r2SCAN-L run on Ga₄SnSe₈ (R3m, No. 160) finished: density of states within about 0.4 eV of the Fermi level = 0.302 states/eV per atom
DFT-PBEsol run on Cd₅HgO₆ (C2/m, No. 12), biaxial ε_∥ = +1.6%, (001) plane finished: density of states within about 0.4 eV of the Fermi level = 0.298 states/eV per atom, energy relative to the unstrained cell = 3.590 meV/atom, mean in-plane stress, positive in tension = 2.761 GPa
TPSS run on Zr₄Co₃NiSi₄ (Pm, No. 6), strained +2.25% in shear between [010] and [001] finished: density of states within about 0.4 eV of the Fermi level = 0.692 states/eV per atom
DFT-r2SCAN run on Ti3NbAl8 (Cm), +2% uniaxial strain along [010], other dimensions held finished: density of states within about 0.4 eV of the Fermi level = 0.411 states/eV per atom, energy relative to the unstrained cell = 3.784 meV/atom, uniaxial stress, positive in tension = 4.076 GPa
rVV10 run on Mo₄TiSSe₉ (P3m1, No. 156) finished: density of states within about 0.4 eV of the Fermi level = 0.560 states/eV per atom, shear modulus (Hill average) = 26.98 GPa, Young's modulus (Hill average) = 67.66 GPa, elastic constant C11 = 133.6 GPa, elastic constant C12 = 13.15 GPa, elastic constant C13 = 27.87 GPa
DFT (LDA) run on CoSi₂ (Pnnm, No. 58) finished: density of states within about 0.4 eV of the Fermi level = 0.447 states/eV per atom
DFT-HSE06 run on Ta5VCo10 (Immm), -1.5% biaxial strain in the (001) plane finished: density of states within about 0.4 eV of the Fermi level = 0.332 states/eV per atom, spin polarisation near the Fermi level = 32.40 %, largest spin moment on one atom = 1.344 μB
rMS-RPBEl run on AgTiTe2 (Cm) finished: density of states within about 0.4 eV of the Fermi level = 0.672 states/eV per atom
optB88-vdW run on Ba₂Ta₃O₈ (C2/m, No. 12), lattice fixed to that of Ba₂Ru₃O₈ finished: density of states within about 0.4 eV of the Fermi level = 0.333 states/eV per atom
DFT-r2SCAN run on Ag12Sn3Sb (Fmm2) finished: density of states within about 0.4 eV of the Fermi level = 0.240 states/eV per atom
DFT-r2SCAN run on CoPd₂Ni₉ (P4/mmm, No. 123) finished: density of states within about 0.4 eV of the Fermi level = 1.123 states/eV per atom, spin polarisation near the Fermi level = -75.35 %, largest spin moment on one atom = 2.036 μB
DFT-PBEsol run on La₄NbZrO₁₀ (Amm2, No. 38) finished: density of states within about 0.4 eV of the Fermi level = 0.365 states/eV per atom
mBEEF run on Ni₃AuSn₂ (P6/mmm, No. 191), P6/mmm ordered phase, 33% dissimilar pairs (remark: doubtful) finished: density of states within about 0.4 eV of the Fermi level = 0.534 states/eV per atom
r2SCAN-L run on Ta₃Nb₄Ir₆ (R-3m, No. 166) finished: density of states within about 0.4 eV of the Fermi level = 0.832 states/eV per atom
WC run on MnRuZnGa (F-43m, No. 216), tetrahedral spin order finished: density of states within about 0.4 eV of the Fermi level = 0.745 states/eV per atom, largest spin moment on one atom = 3.016 μB, energy relative to the parallel start = 223.4 meV per Mn atom
DFT-PBEsol run on NdBiSbO₄Br (I4/mmm, No. 139), lattice fixed to that of NdBiSbO₄I finished: density of states within about 0.4 eV of the Fermi level = 0.607 states/eV per atom, spin polarisation near the Fermi level = 97.51 %, largest spin moment on one atom = 2.805 μB
MS-PBEl run on MgIrAgIn (P-42m, No. 111) finished: density of states within about 0.4 eV of the Fermi level = 0.349 states/eV per atom
DFT-r2SCAN run on Hf₄TiNbN₆ (P3m1, No. 156), strained +5.4% in shear between [0001] and [1-100] finished: density of states within about 0.4 eV of the Fermi level = 0.327 states/eV per atom, energy relative to the unstrained cell = 22.13 meV/atom, shear stress = 11.90 GPa
DFT-PBEsol run on Si3C2Sn (P3m1), +1.5% biaxial strain in the (0001) plane finished: density of states within about 0.4 eV of the Fermi level = 0.123 states/eV per atom, energy relative to the unstrained cell = 5.705 meV/atom, mean in-plane stress, positive in tension = 3.913 GPa
DFT-r2SCAN run on YRu4Si6 (I-42m), -4.5% uniaxial strain along [110] finished: density of states within about 0.4 eV of the Fermi level = 0.341 states/eV per atom, energy relative to the unstrained cell = 22.82 meV/atom, uniaxial stress, positive in tension = -10.10 GPa
DFT-PBEsol run on Hf5TiC2N4 (C2/m), +1% biaxial strain in the (001) plane finished: density of states within about 0.4 eV of the Fermi level = 0.281 states/eV per atom, energy relative to the unstrained cell = 4.343 meV/atom, mean in-plane stress, positive in tension = 6.108 GPa
r2SCAN+D3(BJ) run on VMo₃S₇Se (Cm, No. 8), -3% [001] uniaxial strain, lateral dimensions fixed finished: density of states within about 0.4 eV of the Fermi level = 0.302 states/eV per atom, energy relative to the unstrained cell = 11.56 meV/atom, uniaxial stress, positive in tension = -7.068 GPa
PBEsol+SOC run on Y₂Fe₂O₅ (P4₂/m, No. 84) finished: density of states within about 0.4 eV of the Fermi level = 0.381 states/eV per atom, largest spin moment on one atom = 1.895 μB, largest orbital moment on one atom, in size = 0.075 μB
SCAN run on In₄Hf₂WO₁₂ (P1, No. 1) finished: density of states within about 0.4 eV of the Fermi level = 0.246 states/eV per atom
DFT-HSE06 run on Ti2TaNbRu2Al10 (I4/mmm) finished: density of states within about 0.4 eV of the Fermi level = 0.492 states/eV per atom
PBEsol+SOC run on WCr₂PtC (P4/mmm, No. 123) finished: density of states within about 0.4 eV of the Fermi level = 0.920 states/eV per atom, largest spin moment on one atom = 1.235 μB, largest orbital moment on one atom, in size = 0.007 μB
DFT-PBEsol run on TaZrTi₂O₈ (P422, No. 89) finished: density of states within about 0.4 eV of the Fermi level = 0.419 states/eV per atom, spin polarisation near the Fermi level = 58.89 %, largest spin moment on one atom = 0.395 μB
DFT-r2SCAN run on Fe₂Ga₂O₅ (P-3m1, No. 164), magnetic ordering: ferromagnetic finished: density of states within about 0.4 eV of the Fermi level = 0.229 states/eV per atom, spin polarisation near the Fermi level = -85.33 %, largest spin moment on one atom = 3.662 μB
DFT-PBEsol run on Ta₂Nb₄As₃N₃ (Cm, No. 8) finished: density of states within about 0.4 eV of the Fermi level = 0.282 states/eV per atom
DFT-r2SCAN run on CaCdCu₄O₆ (Pmm2, No. 25), biaxial ε_∥ = -0.5%, (001) plane finished: density of states within about 0.4 eV of the Fermi level = 0.284 states/eV per atom, energy relative to the unstrained cell = 0.398 meV/atom, mean in-plane stress, positive in tension = -0.914 GPa
DFT-HSE06 run on Fe₃B (Pnma, No. 62) finished: density of states within about 0.4 eV of the Fermi level = 0.309 states/eV per atom, spin polarisation near the Fermi level = -28.02 %, largest spin moment on one atom = 3.040 μB
rMS-RPBEl run on In₂SnGeGa₂Te₆ (Amm2, No. 38) finished: density of states within about 0.4 eV of the Fermi level = 0.410 states/eV per atom